## Al2SeSBrCl [Pm], 2 + 2 superlattice
rev-vdW-DF2 results
electron band mass: 0.31 mₑ

## In3P2As [I-4m2]
PBEsol results
remark: doubtful: the gap is so narrow that the bands may be inverted
electron band mass: 0.02 mₑ

## RbHTe [P21/m, no. 11]
TM results
electron band mass: 0.65 mₑ

## ScInN2 [Cmmm, no. 65], 1/1 SL
PBEsol results
electron band mass: 0.31 mₑ

## Ba2SrMgSe2S2 [Pm, no. 6], 1/1 SL
PBEsol results
electron band mass: 0.41 mₑ

## SnS2 [I-42d, no. 122]
GLLB-SC results
electron band mass: 0.42 mₑ

## MgAlGaSe4 [P222], 1 + 1 superlattice
SCAN results
electron band mass: 0.22 mₑ

## Ti2Ru3Sb2 [R3m, no. 160]
BLYP results
electron band mass: 0.68 mₑ

## GaBiSe [C2/m, no. 12]
MS0 results
electron band mass: 0.22 mₑ

## Lu2TaNbO8 [C2, no. 5], 1/1 SL
PBEsol results
electron band mass: 3.45 mₑ

## CuAlTe2 [I-42d, no. 122]
r2SCAN results
electron band mass: 0.14 mₑ

## MgZnS2 [P3m1], 1 + 1 superlattice
LDA results
electron band mass: 0.19 mₑ

## Sr2CeZrN4 [P2/c, no. 13], 2/2 SL
HSE06 results
remark: doubtful
electron band mass: 0.43 mₑ

## chalcopyrite ZnSiSb2
r2SCAN results
electron band mass: 0.16 mₑ

## Ag2SiTeSe2 [Cmc21]
LAK results
electron band mass: 0.16 mₑ

## In4P2AsSb [I-4]
r2SCAN results
electron band mass: 0.03 mₑ